First-principles data

TM predicts that Rh3Pt (I4/mmm) has an E_form of -0.02 eV per atom.